Calculated properties

We ran r²SCAN on Ca3LaFe8As8 (space group C2/m) and found that its compression modulus is 68 GPa.